1. monoclinic Ga2SSe2 (Cm, no. 8), (010) face, 5.6 Å film: DFT (r2SCAN) electron affinity 4.00 eV
2. tetragonal BeZnGe2As4 (I-4, no. 82), (100) face, 11.0 Å film: HISS electron affinity 4.16 eV
3. Sb2STe2, sheet: DFT (r2SCAN) (remark: doubtful) electron affinity 4.52 eV
4. orthorhombic Bi2Sb2S3Se3 (Pmc21, no. 26), isolated sheet, 2 layers: r2SCAN+D3(BJ) (remark: doubtful) electron affinity 4.37 eV
5. ScAlN2 (P4/nmm), (100) surface, 12.3 Å film: optB88-vdW electron affinity 3.41 eV
6. rhombohedral barium bismuth oxide, (11-20) face, 12.4 Å film: r2SCAN+rVV10 electron affinity 4.24 eV
7. Y2NiZnO6 (R-3), (11-20) surface, 10.9 Å film: DFT (r2SCAN) electron affinity 5.71 eV
8. Cd5SSe2Te2 (Cm), (010) surface, 4.4 Å film: mBEEF electron affinity 3.67 eV
9. HfO2 (P42/nmc), (101) surface, 14.6 Å film: hybrid DFT (HSE06) electron affinity 1.84 eV; vs experiment: HfO2 (phase not stated): electron affinity 2.7 eV
10. LiO3 (Imm2), (100) surface, 5.4 Å film: hybrid DFT (HSE06) electron affinity 4.78 eV
11. CdZn3Se2Te2 (Cm), (010) surface, 10.5 Å film: HISS electron affinity 3.50 eV
12. tetragonal AgCd2AlO4 (I-42m, no. 121), (100) face, 10.1 Å film: DFT (PBEsol) electron affinity 6.44 eV
13. monoclinic InBNP (Cm, no. 8), (010) face, 7.5 Å film: hybrid DFT (HSE06) electron affinity 3.74 eV
14. WMoSSe3 (Pmc21), sheet, 3 layers: HSE12+SOC (remark: doubtful) electron affinity 4.35 eV
15. hexagonal LiSrP (P63/mmc, no. 194), (11-20) face, 6.5 Å film: hybrid DFT (HSE06) electron affinity 2.67 eV
16. rhombohedral GeSb2Se4 (R3m, no. 160), isolated sheet, 1 layer: LAK (remark: doubtful) electron affinity 5.17 eV
17. monoclinic LaBrI2 (P21/m, no. 11), (001) face, 7.5 Å film: HSEsol+SOC electron affinity 3.39 eV
18. rhombohedral MgCdHg2Te4 (R3m, no. 160), (11-20) face, 11.5 Å film: WC electron affinity 3.95 eV
19. hexagonal germanium oxide, (10-11) face, 3.4 Å film: AM05 electron affinity 5.89 eV
20. trigonal CsZnInCl6 (P312, no. 149), (11-20) face, 6.5 Å film: DFT (r2SCAN) electron affinity 3.62 eV
21. orthorhombic CaMg2S3 (Immm, no. 71), (010) face, 8.1 Å film: SCAN+rVV10 electron affinity 1.75 eV
22. rhombohedral InAlPSb (R3m, no. 160), (11-20) face, 8.4 Å film: HSEsol+SOC electron affinity 3.86 eV
23. monoclinic Ca2NbN3 (C2/c, no. 15), (001) face, 10.5 Å film: DFT (LDA) electron affinity 1.80 eV
24. cubic KBaSb (F-43m, no. 216), (110) face, 14.4 Å film: DFT (r2SCAN) electron affinity 1.99 eV